* Ge (Fd3̄m), Zr substituting for Ge at an extrinsic stacking fault (ESF) on (111), 0 charge state, referenced to the corresponding site in the bulk: r²SCAN (VASP) (remark: not checked against measurements; a lower structure may be missing) relative energy of the site with local cubic stacking at a distance of 1.2 Å from the middle of the fault -0.463 eV, segregation energy in a hexagonally stacked layer 2.0 Å from the fault centre -0.093 eV, segregation energy in a hexagonally stacked layer 4.5 Å from the fault centre -0.102 eV, relative energy of the site with local cubic stacking at a distance of 5.3 Å from the middle of the fault -0.460 eV, relative energy of the site with local cubic stacking at a distance of 8.6 Å from the middle of the fault 0.005 eV
* Ru (P6₃/mmc), Sn impurity on the (0001) surface, non-reconstructed (011̄9) stepped surface, terraces of average width 10.5 Å bounded alternately by A and B steps, for the densely packed B step with triangular microfacets, Sn line density 1/(8.1 Å) along the step, taking Sn substituted for Ru in the topmost layer at mid-terrace as zero: RPBE on rescaled PBEsol geometries (remark: not checked against measurements) site energy for substitution of a step-edge Ru atom -0.33 eV, relative energy of the solute on a first-layer Ru lattice site at the base of the step 1.45 eV, site energy as a step-attached adatom (extra Ru atom referenced to the bulk) 0.00 eV, energy of the terrace adatom site, with the extra Ru atom at its bulk chemical potential 0.59 eV
* GaSb (F4̄3m), carbon on an antimony site at an antiphase domain boundary lying on (110), -1 charge state, referenced to the corresponding site in the bulk: PBEsol on rescaled r²SCAN geometries (VASP) (remark: not checked against measurements) site energy at 1.2 Å from the fault center with 3 Ga and 1 Sb neighbors 0.173 eV, segregation energy at a site with 4 gallium neighbours, 3.2 Å from the fault centre -0.012 eV
* BAs (F4̄3m), S substituting for As at the (111) coherent twin boundary, rotation-type twin, net charge +1, vs. the equivalent bulk site on whichever side of the polar fault is lower in energy: HSE06 on r²SCAN geometries (VASP) (remark: not checked against measurements; uncertain by about 0.005 eV from the potential step across the fault) E_seg (hexagonal stacking, 1.1 Å from the fault midplane toward the cation face) 0.054 eV, E_site (cubic stacking, 1.7 Å from the fault midplane toward the anion face) 0.005 eV, E_site (cubic stacking, 4.5 Å from the fault midplane toward the anion face) -0.002 eV